{"formula": "amorphous HfO2 with 6.7×10¹⁴ OH/cm²", "case": "reaction O-H* + Hf(NMe2)4 → O-Hf(NMe2)3* + HNMe2 (Hf(NMe2)4 = tetrakis(dimethylamido)hafnium) at a full inhibitor layer of acetylacetone (enol) (bound by Hacac + OH* → C5H7O2* + H2O; 3.3 per nm²), less one molecule per cell,, 1.19 nm² periodic slab, gas held at 10 Pa", "xc": "transition-state theory on optB88-vdW//r2SCAN+rVV10", "remark": "not checked against measurements; a surface atom is drawn up, over an unknown barrier; an unconfirmed saddle; one patch of a glass that a learned potential made; with estimated vibrations", "Arrhenius activation energy for reaction from the adsorbed state (250 °C) [eV]": 1.32, "lg(k/s⁻¹) for the reaction starting from the adsorbed state, 250 °C": -3.9, "log10 k_r (reverse reaction, k_r in s⁻¹) at 250 °C": 5.2, "log10 of the reactive sticking coefficient at 250 °C": -14.5}
{"formula": "amorphous TiO2 with 4.1×10¹⁴ OH/cm²", "case": "reaction O-H* + HfCl4 → O-HfCl3* + HCl at a full inhibitor layer of acetylacetone (enol) (bound by Hacac + OH* → C5H7O2* + H2O; 2.0 per nm²), less one molecule per cell,, 1.46 nm² periodic slab, gas held at 10 Pa", "xc": "transition-state theory on rev-vdW-DF2//r2SCAN+rVV10", "remark": "not checked against measurements; one patch of a glass that a learned potential made; with estimated vibrations", "Arrhenius activation energy for reaction from the adsorbed state (250 °C) [eV]": 0.71, "lg(k/s⁻¹) for the reaction starting from the adsorbed state, 250 °C": 6.3, "log10 k_r (reverse reaction, k_r in s⁻¹) at 250 °C": 7.1, "−k_B d ln k_des/d(1/T) of the gaseous product at 250 °C [eV]": 0.33, "log10 of the first-order rate constant for desorption of the gaseous product in s⁻¹ at 250 °C": 12.6, "log10 of the reactive sticking coefficient at 250 °C": 0.0}
{"formula": "OH-terminated a-MoO3 (4.1 OH/nm²) as a model for molybdenum native oxide", "case": "reaction MoF6 → MoF5* + F* (with one of the surface's OH pulled off it and onto the Mo, so that the unit has no bond to the surface), 1.46 nm² periodic slab, gas held at 10 Pa", "xc": "transition-state theory on r2SCAN+rVV10", "remark": "this method missed its lab check on sticking probabilities; from a constrained structure, not a true saddle; one patch of a glass that a learned potential made; with estimated vibrations", "Arrhenius activation energy for reaction from the adsorbed state (250 °C) [eV]": 0.38, "log10 of the first-order pre-exponential factor for reaction of the adsorbed species in s⁻¹ at 250 °C": 14.0, "lg(k/s⁻¹) for the reaction starting from the adsorbed state, 250 °C": 10.3, "log10 of the forward rate per site in s⁻¹ at 250 °C, ignoring the reverse reaction": 0.9}
{"formula": "bare (100) face of TiN", "case": "reaction [C4H9S]* + MoO2Br2 → Br* + [C4H9S]MoO2Br* at a full inhibitor layer of butanethiol (bound by BuSH → C4H9S* + ½ H2; 5.6 per nm²), less one molecule per cell,, 1.78 nm² periodic slab, gas held at 10 Pa", "xc": "transition-state theory on r2SCAN+rVV10", "remark": "not checked against measurements; a higher saddle may lie on the way; from a constrained structure, not a true saddle; its electronic state is in doubt; the reference layer relaxed to a lower form; the top may be a constrained point on the way into the layer; with estimated vibrations", "Arrhenius activation energy for reaction from the adsorbed state (400 °C) [eV]": 0.24, "log10 of the first-order pre-exponential factor for reaction of the adsorbed species in s⁻¹ at 400 °C": 12.3, "lg(k/s⁻¹) for the reaction starting from the adsorbed state, 400 °C": 10.5, "log10 of the forward rate per site in s⁻¹ at 400 °C, ignoring the reverse reaction": 0.1}
{"formula": "amorphous Al2O3 with 7.2×10¹⁴ OH/cm²", "case": "reaction O-H* + MoO2Cl2 → O-MoO2Cl* + HCl at a full inhibitor layer of acetylacetone (enol) (bound by Hacac + OH* → C5H7O2* + H2O; 3.6 per nm²), less one molecule per cell,, 1.11 nm² periodic slab, gas held at 10 Pa", "xc": "transition-state theory on optB88-vdW//r2SCAN+rVV10", "remark": "not checked against measurements; from a constrained structure, not a true saddle; one patch of a glass that a learned potential made; the slab has a lower form; the top may be a constrained point on the way into the layer; with estimated vibrations", "Arrhenius activation energy for reaction from the adsorbed state (400 °C) [eV]": 0.30, "lg(k/s⁻¹) for the reaction starting from the adsorbed state, 400 °C": 10.1, "log10 k_r (reverse reaction, k_r in s⁻¹) at 400 °C": 6.5, "log10 of the reactive sticking coefficient at 400 °C": -3.9}
{"formula": "bare Cu(111) slab", "case": "reaction HfCp2Me2 → C12H15Hf* + H* (by C-H scission; HfCp2Me2 = bis(cyclopentadienyl)dimethylhafnium), 0.88 nm² periodic slab, gas held at 10 Pa", "xc": "transition-state theory on optB88-vdW//r2SCAN+rVV10", "remark": "r2SCAN+rVV10 missed its lab check on sticking probabilities; with estimated vibrations", "Arrhenius activation energy for reaction from the adsorbed state (250 °C) [eV]": 1.33, "lg(k/s⁻¹) for the reaction starting from the adsorbed state, 250 °C": -1.3, "log10 k_r (reverse reaction, k_r in s⁻¹) at 250 °C": 4.1, "log10 of the reactive sticking coefficient at 250 °C": -10.9}
{"formula": "amorphous SiO2 with 4.1×10¹⁴ OH/cm²", "case": "reaction O-H* + SiHCl3 → O-SiHCl2* + HCl, 1.45 nm² periodic slab, gas held at 10 Pa", "xc": "transition-state theory on HSE06-D3(BJ)//r2SCAN+rVV10", "remark": "r2SCAN+rVV10 missed its lab check on sticking probabilities; one patch of a glass that a learned potential made; the adsorbed and transition states count from slightly different forms of the surface; the reference surface relaxed to a lower form; the slab has a lower form", "Arrhenius activation energy for reaction from the adsorbed state (250 °C) [eV]": 0.86, "lg(k/s⁻¹) for the reaction starting from the adsorbed state, 250 °C": 2.0}
{"formula": "a-Si3N4 with 4.3 NH2/nm² and 4.3 NH/nm²", "case": "reaction N-H* + MoO2Cl2 → N-MoO2Cl* + HCl at a full inhibitor layer of 2,2,6,6-tetramethyl-3,5-heptanedione (enol) (bound by Hthd + NH2* → C11H19O2* + NH3; 1.7 per nm²), 1.16 nm² periodic slab, gas held at 10 Pa", "xc": "transition-state theory on r2SCAN+rVV10", "remark": "not checked against measurements; from a constrained structure, not a true saddle; its edge-sharing tetrahedra may be unusually reactive; one patch of a glass that a learned potential made; the slab has a lower form; with estimated vibrations", "Arrhenius activation energy for reaction from the adsorbed state (400 °C) [eV]": 1.58, "log10 of the first-order pre-exponential factor for reaction of the adsorbed species in s⁻¹ at 400 °C": 12.4, "lg(k/s⁻¹) for the reaction starting from the adsorbed state, 400 °C": 0.5, "log10 of the reactive sticking coefficient at 400 °C": -14.0}
{"formula": "hydroxylated ZrO2(-111) in the monoclinic phase, with 4.5 bridging OH/nm²", "case": "reaction Ru(tmm)(CO)3 → Ru(tmm)(CO)2* + CO (Ru(tmm)(CO)3 = tricarbonyl(trimethylenemethane)ruthenium) at a full inhibitor layer of aniline (bound by aniline + OH* → C6H6N* + H2O; 2.3 per nm²), less one molecule per cell,, 1.33 nm² periodic slab, gas held at 10 Pa", "xc": "transition-state theory on r2SCAN+rVV10", "remark": "not checked against measurements; an unconfirmed saddle; with estimated vibrations", "Arrhenius activation energy for reaction from the adsorbed state (250 °C) [eV]": 1.90, "log10 of the first-order pre-exponential factor for reaction of the adsorbed species in s⁻¹ at 250 °C": 13.1, "lg(k/s⁻¹) for the reaction starting from the adsorbed state, 250 °C": -5.3, "log10 k_r (reverse reaction, k_r in s⁻¹) at 250 °C": 7.3, "log10 of the reactive sticking coefficient at 250 °C": -13.1}
{"formula": "bare W(110)", "case": "reaction HfI4 → HfI4* (between the inhibitors) at a full inhibitor layer of (dimethylamino)trimethylsilane (bound by SiMe3(NMe2) → SiC5H14N* + ½ H2; 2.0 per nm²), 1.48 nm² cell, gas at 10 Pa", "xc": "transition-state theory on r2SCAN+rVV10", "remark": "not checked against measurements; from a constrained structure, not a true saddle; the inhibitors move aside, over an unknown barrier; the top may be a constrained point on the way into the layer; with estimated vibrations", "Arrhenius activation energy for reaction from the adsorbed state (250 °C) [eV]": 0.16, "log10 of the first-order pre-exponential factor for reaction of the adsorbed species in s⁻¹ at 250 °C": 13.3, "lg(k/s⁻¹) for the reaction starting from the adsorbed state, 250 °C": 11.7, "log10 of the reactive sticking coefficient at 250 °C": -2.7}
{"formula": "bare Mo(110) slab", "case": "reaction MoO2Br2 → MoO2Br* + Br* at a full inhibitor layer of acetic acid (bound by AcOH → C2H3O* + O* + ½ H2; 3.9 per nm²), 1.54 nm² periodic slab, gas held at 10 Pa", "xc": "transition-state theory on rev-vdW-DF2//r2SCAN+rVV10", "remark": "not checked against measurements; an unconfirmed saddle; with estimated vibrations", "Arrhenius activation energy for reaction from the adsorbed state (400 °C) [eV]": 0.21, "lg(k/s⁻¹) for the reaction starting from the adsorbed state, 400 °C": 11.7, "log10 k_r (reverse reaction, k_r in s⁻¹) at 400 °C": 10.4, "log10 of the forward rate per site in s⁻¹ at 400 °C, ignoring the reverse reaction": 4.1}
{"formula": "bare Ru(0001) slab", "case": "reaction Ti(NMe2)4 → C8H23N4Ti* + H* (by C-H scission; Ti(NMe2)4 = tetrakis(dimethylamido)titanium) at a full inhibitor layer of bis(dimethylamino)dimethylsilane (bound by SiMe2(NMe2)2 → SiC6H17N2* + ½ H2; 1.9 per nm²), 1.57 nm² periodic slab, gas held at 10 Pa", "xc": "transition-state theory on rev-vdW-DF2//r2SCAN+rVV10", "remark": "not checked against measurements; the inhibitors move aside, over an unknown barrier; with estimated vibrations", "Arrhenius activation energy for reaction from the adsorbed state (250 °C) [eV]": 1.19, "lg(k/s⁻¹) for the reaction starting from the adsorbed state, 250 °C": -3.4, "log10 k_r (reverse reaction, k_r in s⁻¹) at 250 °C": 9.2, "log10 of the reactive sticking coefficient at 250 °C": -18.1}
{"formula": "amorphous Ta2O5 with 4.7 OH per nm²", "case": "reaction MoCl5 → MoCl4* + Cl* at a full inhibitor layer of (dimethylamino)trimethylsilane (bound by SiMe3(NMe2) + H* → SiC3H9* + C2H7N; 3.9 per nm²), less one molecule per cell,, 1.27 nm² cell, gas at 10 Pa", "xc": "transition-state theory on HSE06-D3(BJ)//r2SCAN+rVV10", "remark": "not checked against measurements; a higher saddle may lie on the way; an unconfirmed saddle; one patch of a glass that a learned potential made; the slab has a lower form; with estimated vibrations", "Arrhenius activation energy for reaction from the adsorbed state (400 °C) [eV]": 0.69, "lg(k/s⁻¹) for the reaction starting from the adsorbed state, 400 °C": 7.7, "log10 of the forward rate per site in s⁻¹ at 400 °C, ignoring the reverse reaction": -0.8}
{"formula": "bare (110) face of NiAl", "case": "reaction [C6H6N]* + HfCl4 → Cl* + [C6H6N]HfCl3 at a full inhibitor layer of aniline (bound by aniline → C6H6N* + ½ H2; 4.3 per nm²), 0.92 nm² periodic slab, gas held at 10 Pa", "xc": "transition-state theory on r2SCAN+rVV10", "remark": "not checked against measurements; a lower path may exist; from a constrained structure, not a true saddle; with estimated vibrations", "Arrhenius activation energy for reaction from the adsorbed state (250 °C) [eV]": 1.92, "log10 of the first-order pre-exponential factor for reaction of the adsorbed species in s⁻¹ at 250 °C": 12.5, "lg(k/s⁻¹) for the reaction starting from the adsorbed state, 250 °C": -6.0, "log10 of the reactive sticking coefficient at 250 °C": -19.4}
{"formula": "Cu2O(100) with 5.6 bridging OH per nm² (a model of copper's native oxide)", "case": "reaction O-H* + MoCl5 → O-MoCl4* + HCl, 1.43 nm² cell, gas at 10 Pa", "xc": "transition-state theory on HSE06-D3(BJ)//r2SCAN+rVV10", "remark": "r2SCAN+rVV10 missed its lab check on sticking probabilities; a lower path may exist; an electron probably moves on adsorption; includes a rearrangement of the surface; its electronic state is in doubt", "Arrhenius activation energy for reaction from the adsorbed state (250 °C) [eV]": 0.48, "lg(k/s⁻¹) for the reaction starting from the adsorbed state, 250 °C": 8.9}
{"formula": "Si(100)-(2×1), with one H on each dimer atom", "case": "reaction GeH4 → GeH3* + H* (opening one of the surface's Si-Si bonds), 1.18 nm² cell, gas at 10 Pa", "xc": "transition-state theory on ωB97M-V//r2SCAN+rVV10", "remark": "r2SCAN+rVV10 missed its lab check on sticking probabilities", "Arrhenius activation energy for reaction from the adsorbed state (250 °C) [eV]": 2.62, "lg(k/s⁻¹) for the reaction starting from the adsorbed state, 250 °C": -12.7, "log10 k_r (reverse reaction, k_r in s⁻¹) at 250 °C": -13.6, "log10 of the reactive sticking coefficient at 250 °C": -25.3}
{"formula": "AlN(0001), with NH2 on three in four of the top Al atoms and NH3 on the rest", "case": "reaction N-H* + Mo(NtBu)2(NMe2)2 → N-Mo(NtBu)2(NMe2)* + HNMe2 (Mo(NtBu)2(NMe2)2 = bis(tert-butylimido)bis(dimethylamido)molybdenum), 1.00 nm² cell, gas at 10 Pa", "xc": "transition-state theory on ωB97M-V//r2SCAN+rVV10", "remark": "r2SCAN+rVV10 missed its lab check on sticking probabilities; a lower path may exist; crowded by its periodic images; the polar slab has an unscreened field", "Arrhenius activation energy for reaction from the adsorbed state (250 °C) [eV]": 1.19, "lg(k/s⁻¹) for the reaction starting from the adsorbed state, 250 °C": -2.6}
{"formula": "a-WO3 surface (4.1 OH nm⁻²) representing the native oxide of tungsten", "case": "reaction O-H* + HfCl4 → O-HfCl3* + HCl at a full inhibitor layer of acetic acid (bound by AcOH + OH* → C2H3O2* + H2O; 3.4 per nm²), 1.46 nm² periodic slab, gas held at 10 Pa", "xc": "transition-state theory on ωB97M-V//r2SCAN+rVV10", "remark": "not checked against measurements; from a constrained structure, not a true saddle; one patch of a glass that a learned potential made; with estimated vibrations", "Arrhenius activation energy for reaction from the adsorbed state (250 °C) [eV]": 1.70, "lg(k/s⁻¹) for the reaction starting from the adsorbed state, 250 °C": -2.8, "log10 k_r (reverse reaction, k_r in s⁻¹) at 250 °C": 1.9, "log10 of the reactive sticking coefficient at 250 °C": -6.5}